First-principles data

When C6H6ClO2PSn [P-1] is calculated with r2SCAN+rVV10, the computed band gap is 3.85 eV. When Pt3Ga2 [P63/mmc] is calculated with r2SCAN, the electrons per atom (filled shells, Pt 5d) is 9.0, the band centre from the Fermi level (filled shells, Pt 5d) is -3.47 eV, the electrons per atom (filled shells, Ga 4s) is 1.2, the band centre from the Fermi level (filled shells, Ga 4s) is -6.66 eV, the electrons per atom (filled shells, Ga 4p) is 2.0 and the band centre from the Fermi level (filled shells, Ga 4p) is -4.25 eV.